formula & symmetry & system & functional & orientationally averaged effective hole mass (harmonic average) [m_e] \\
\hline
NbOBr3 & C2/m & on the lattice of PaOBr3 & r²SCAN & 3.855 \\